First-principles data

According to r²SCAN on r²SCAN+rVV10 geometries, a free-standing (001) film of 6 cation layers cut from polar orthorhombic (Pca21) HfO2 (polar axis c, 1×2 cell, with 2 × (OH⁻ added on the positive face and H⁺ added on the negative face), doped with 2 Dy for Hf and 1 O vacancy per 52 Å² cell, dopants in the outermost cation layer at the polarization's positive face) (remark: not checked against measurements; includes a lasting rearrangement of the host) has a solution energy (taking up bixbyite Dy2O3 and giving off monoclinic HfO2) of -0.296 eV per Dy.